* triclinic Pd4Mn4Co2PtFe [P1], (2,2) superlattice: PBEsol (remark: not the ground state; doubtful) formation energy 0.06 eV/atom